Computed values

Na3Li3CdBr8 in C2/m | r2SCAN+D3(BJ) (remark: doubtful: it includes the strain energy of another functional's geometry) | mixing energy relative to Na6CdBr8 and Li6CdBr8 in the Fm-3m structure: 14.45 meV/atom